Calculated properties

ordered W0.5Mo0.5N (Pnnm); GGA-PBE (remark: doubtful: the cells may differ in a second way, such as a distortion that only some of them made, so their differences needn't come from the stated change); near-Fermi-level density of states (DOS, window half-width ≈ 0.4 eV) 0.450 states/eV per atom; ΔE relative to the Cm configuration 12.55 meV/atom
Sc3B5N8 (P3m1), on the lattice of Al3B5N8; r2SCAN+D3(BJ)+SOC; near-Fermi-level density of states (DOS, window half-width ≈ 0.4 eV) 0.237 states/eV per atom